crystal	space group	theory	C11 [GPa]	C12 [GPa]	C13 [GPa]	C33 [GPa]	C44 [GPa]
Nb2V3Al	P6_3/mmc, no. 194	r2SCAN	242	181	110	327	63.1